Calculated properties

compound & symmetry & system & functional & remark & result \\
\hline
Si(100)-(2×1), with one H on each dimer atom & - & one impact of a neutral 50 eV Ar atom, incident at 75° from the normal, on a line that passes 1.98 Å from H 1.4 Å above the top and 1.01 Å from H 1.4 Å above the top, slab at 0 K, depths below the host's highest atom, negative above it & r²SCAN molecular dynamics & one trajectory, not a mean & kinetic energy of the projectile (at 0.8 fs) 50.01 eV; kinetic energy of the projectile (at 5 fs) 49.95 eV; kinetic energy of the projectile (at 9.2 fs) 49.79 eV; kinetic energy of the projectile (at 13.4 fs) 49.59 eV; kinetic energy of the projectile (at 17.6 fs) 49.57 eV; kinetic energy of the projectile (at 21.8 fs) 49.68 eV \\
h-BN & P63/mmc & C on N's site next to Mg on B's site, at the measured lattice, charge 0, atom: C with 2 B at 1.47 Å and 1 Mg at 2.11 Å, part of the defect & r²SCAN ΔSCF & such values missed their lab check & initial-state part of the C 1s shift (relative to C on N's site at charge -1) 4.77 eV \\
the gas-phase silylation MoOF4 + SiHCl3 → MoO(SiCl3)F3 + HF & - & - & ωB97M-V//ωB97X-D3(BJ) (ωB97X-V for some structures) & not checked against measurements & activation enthalpy at 298 K (from separated reactants, singlet path) 202.7 kJ/mol \\
3C-SiC & F-43m & Be on Si's site, net spin 1 μB at charge -1 and 0 μB at charge -2 & HISS & such values missed their lab check & vertical emission energy if radiative (electron capture at charge -1) 0.28 eV; vertical photoionization energy (electron release from charge -2) 1.92 eV; vertical emission energy if radiative (hole capture at charge -2) 0.84 eV; vertical photoionization energy (hole release from charge -1) 2.48 eV \\
one Br atom on free-standing graphene with a six-atom hole (one ring) whose 6 rim atoms each carry one H & - & - & transition-state theory on r²SCAN+rVV10 & not checked against measurements; the atom probably desorbs more easily than it passes; rough, by a factor of ten or more; no tunnelling & log10 of the rate of crossing the barrier through the sheet in s⁻¹ (from where it lands, 25 °C) -30.3; log10 of the prefactor for crossing the barrier through the sheet in s⁻¹ (from where it lands, 25 °C) 11.5; log10 of the rate of crossing the barrier through the sheet in s⁻¹ (from where it lands, 400 °C) -7.0; log10 of the prefactor for crossing the barrier through the sheet in s⁻¹ (from where it lands, 400 °C) 11.5 \\
gas-phase ion-pair formation e⁻ + Sc(NH2)(OiPr)2 → Sc(NH2)(OiPr)⁺ + OiPr⁻ + e⁻ & - & - & ωB97M-V//ωB97X-D3(BJ) & not checked against measurements & thermochemical threshold energy at 0 K 8.93 eV \\
Cu & Fm$\bar{3}$m, no. 225 & Ag_Cu–P_Cu defect pair, 108-site cell, d$_{pair}$ = 3.61 Å, site-to-site distance 3.57 Å, 4 host neighbors in common & r²SCAN & - & shortest P-Cu distance 2.52 Å; displacement of P off the lattice site 0.01 Å \\
W grain boundary diffusion along the Σ9 (221)[1$\bar{1}$0] symmetric tilt boundary in fcc Rh & - & - & GGA-PBEsol & the same calculation in r2SCAN missed its lab check & activation energy including any defect formation (along [1-10]) 2.70 eV; activation energy including any defect formation (along [11-4]) 2.84 eV; activation energy in the easiest direction minus the bulk's -1.73 eV; activation energy in the easiest direction minus the bulk's, plus the segregation energy -1.91 eV \\